First-principles data

With DFT (r2SCAN), we obtain for La2MgRh5B2 (P4/mbm, no. 127) a reflectivity at 450 nm of 44 %, a reflectivity at 550 nm of 44 %, a reflectivity at 633 nm of 46 % and a reflectivity at 650 nm of 47 %.
With DFT (r2SCAN), we obtain for Ca3Au9Zn2 (Immm) a reflectivity at 450 nm of 58 %, a reflectivity at 550 nm of 67 %, a reflectivity at 633 nm of 68 % and a reflectivity at 650 nm of 69 %.
With DFT (r2SCAN), we obtain for Mg2Pd4In3 (P-3m1, no. 164) a reflectivity at 450 nm of 50 %, a reflectivity at 550 nm of 41 %, a reflectivity at 633 nm of 47 % and a reflectivity at 650 nm of 54 %.
With DFT (r2SCAN), we obtain for La2RhIn (Cmcm, no. 63) a reflectivity at 450 nm of 46 %, a reflectivity at 550 nm of 47 %, a reflectivity at 633 nm of 48 % and a reflectivity at 650 nm of 48 %.
Calculations on NiRhB (Fdd2) with DFT (r2SCAN) yield a reflectivity at 450 nm of 43 %, a reflectivity at 550 nm of 49 %, a reflectivity at 633 nm of 54 % and a reflectivity at 650 nm of 55 %.
Calculations on Ti3InAl2 (P4/mmm) with DFT (r2SCAN) yield a reflectivity at 450 nm of 48 %, a reflectivity at 550 nm of 49 %, a reflectivity at 633 nm of 50 % and a reflectivity at 650 nm of 50 %.
With DFT (r2SCAN), we obtain for D019 WIr3 (P63/mmc) a reflectivity at 450 nm of 59 %, a reflectivity at 550 nm of 57 %, a reflectivity at 633 nm of 55 % and a reflectivity at 650 nm of 55 %.
Calculations on Y4Ir2Ga (R-3m, no. 166) with DFT (r2SCAN) yield a reflectivity at 450 nm of 37 %, a reflectivity at 550 nm of 43 %, a reflectivity at 633 nm of 44 % and a reflectivity at 650 nm of 46 %.
Calculations on Sr3Ag2Ge3 (Cmcm) with DFT (r2SCAN) yield a reflectivity at 450 nm of 43 %, a reflectivity at 550 nm of 47 %, a reflectivity at 633 nm of 44 % and a reflectivity at 650 nm of 43 %.
Calculations on Hf3Pt4Zn2 (C2/m, no. 12) with DFT (r2SCAN) yield a reflectivity at 450 nm of 42 %, a reflectivity at 550 nm of 47 %, a reflectivity at 633 nm of 53 % and a reflectivity at 650 nm of 54 %.
With DFT (r2SCAN), we obtain for La3Ir2 (R-3c, no. 167) a reflectivity at 450 nm of 48 %, a reflectivity at 550 nm of 45 %, a reflectivity at 633 nm of 40 % and a reflectivity at 650 nm of 40 %.
With r2SCAN+rVV10, we obtain for Ba3Au2Bi2 (C2/m) a reflectivity at 450 nm of 43 %, a reflectivity at 550 nm of 37 %, a reflectivity at 633 nm of 33 % and a reflectivity at 650 nm of 33 %.
With DFT (r2SCAN), we obtain for LaNiGa2 (R-3m, no. 166) a reflectivity at 450 nm of 47 %, a reflectivity at 550 nm of 45 %, a reflectivity at 633 nm of 50 % and a reflectivity at 650 nm of 50 %.
With DFT (r2SCAN), we obtain for Zr2Ru5InSi2 (P4/mbm, no. 127) a reflectivity at 450 nm of 52 %, a reflectivity at 550 nm of 51 %, a reflectivity at 633 nm of 52 % and a reflectivity at 650 nm of 52 %.
With DFT (r2SCAN), we obtain for Mg7Zn3 (P63mc) a reflectivity at 450 nm of 84 %, a reflectivity at 550 nm of 83 %, a reflectivity at 633 nm of 83 % and a reflectivity at 650 nm of 83 %.
Calculations on Sr2PtAl (Amm2, no. 38) with DFT (r2SCAN) yield a reflectivity at 450 nm of 50 %, a reflectivity at 550 nm of 50 %, a reflectivity at 633 nm of 51 % and a reflectivity at 650 nm of 52 %.
With DFT (r2SCAN), we obtain for Mg2NiCuGa4 (Amm2, no. 38) a reflectivity at 450 nm of 60 %, a reflectivity at 550 nm of 60 %, a reflectivity at 633 nm of 58 % and a reflectivity at 650 nm of 58 %.
Calculations on Nb5Ru6Au (Immm, no. 71) with DFT (r2SCAN) yield a reflectivity at 450 nm of 60 %, a reflectivity at 550 nm of 61 %, a reflectivity at 633 nm of 60 % and a reflectivity at 650 nm of 59 %.
Calculations on BaAg2Al2 (P4/nmm, no. 129) with DFT (r2SCAN) yield a reflectivity at 450 nm of 58 %, a reflectivity at 550 nm of 64 %, a reflectivity at 633 nm of 70 % and a reflectivity at 650 nm of 71 %.
With DFT (r2SCAN), we obtain for Mg2Rh5AgB2 (P4/mbm, no. 127) a reflectivity at 450 nm of 49 %, a reflectivity at 550 nm of 55 %, a reflectivity at 633 nm of 58 % and a reflectivity at 650 nm of 59 %.
With DFT (r2SCAN), we obtain for Mg4PdSb (C2/c, no. 15) a reflectivity at 450 nm of 61 %, a reflectivity at 550 nm of 60 %, a reflectivity at 633 nm of 62 % and a reflectivity at 650 nm of 62 %.
With DFT (r2SCAN), we obtain for Ni4AlGe3 (Cm, no. 8) a reflectivity at 450 nm of 44 %, a reflectivity at 550 nm of 51 %, a reflectivity at 633 nm of 53 % and a reflectivity at 650 nm of 53 %.
Calculations on MgRh2Al (Fm-3m, no. 225) with DFT (r2SCAN) yield a reflectivity at 450 nm of 47 %, a reflectivity at 550 nm of 52 %, a reflectivity at 633 nm of 55 % and a reflectivity at 650 nm of 55 %.
Calculations on Ba2Zn2In (Immm, no. 71) with DFT (r2SCAN) yield a reflectivity at 450 nm of 45 %, a reflectivity at 550 nm of 57 %, a reflectivity at 633 nm of 57 % and a reflectivity at 650 nm of 57 %.
Calculations on Na5CeO4 (C2/m) with r2SCAN+U yield a reflectivity at 450 nm of 7 %, a reflectivity at 550 nm of 15 %, a reflectivity at 633 nm of 13 % and a reflectivity at 650 nm of 13 %.
With DFT (r2SCAN), we obtain for Y2Au2In (P4/mbm) a reflectivity at 450 nm of 47 %, a reflectivity at 550 nm of 45 %, a reflectivity at 633 nm of 64 % and a reflectivity at 650 nm of 66 %.
Calculations on MoMn3N (Pm-3m, no. 221) with DFT (r2SCAN) yield a reflectivity at 450 nm of 52 %, a reflectivity at 550 nm of 57 %, a reflectivity at 633 nm of 57 % and a reflectivity at 650 nm of 58 %.
With DFT (r2SCAN), we obtain for HfNi4Zn (F-43m, no. 216) a reflectivity at 450 nm of 50 %, a reflectivity at 550 nm of 53 %, a reflectivity at 633 nm of 61 % and a reflectivity at 650 nm of 63 %.
Calculations on Ni2HfGe (Cmcm) with DFT (r2SCAN) yield a reflectivity at 450 nm of 51 %, a reflectivity at 550 nm of 54 %, a reflectivity at 633 nm of 52 % and a reflectivity at 650 nm of 53 %.
Calculations on LaAg2Al2 (P4/nmm) with DFT (r2SCAN) yield a reflectivity at 450 nm of 55 %, a reflectivity at 550 nm of 54 %, a reflectivity at 633 nm of 52 % and a reflectivity at 650 nm of 52 %.
With DFT (r2SCAN), we obtain for Ni2Au2Zn3 (C2/m, no. 12) a reflectivity at 450 nm of 53 %, a reflectivity at 550 nm of 54 %, a reflectivity at 633 nm of 57 % and a reflectivity at 650 nm of 58 %.
With DFT (r2SCAN), we obtain for Ca2YPt4Ga3 (P-4m2) a reflectivity at 450 nm of 49 %, a reflectivity at 550 nm of 47 %, a reflectivity at 633 nm of 57 % and a reflectivity at 650 nm of 58 %.